Computed values

When cubic ordered NaCaAs0.75P0.25 [P-43m] is calculated with DFT (PBEsol), the formation energy is -0.84 eV/atom.